Calculated properties

## hexagonal BN, C substituting for N, at the experimental lattice parameters, charge state +1
r2SCAN results
average net Bader charge of 3 boron atoms at a distance of 1.5 Å from the defect centre: 2.13 e
average net Bader charge of 6 nitrogen atoms at a distance of 2.5 Å from the defect centre: -2.18 e
average net Bader charge of 3 boron atoms at a distance of 2.9 Å from the defect centre: 2.22 e
average net Bader charge of 2 boron atoms at a distance of 3.3 Å from the defect centre: 2.22 e
N Bader charge (one atom, 3.6 Å from the defect center): -2.21 e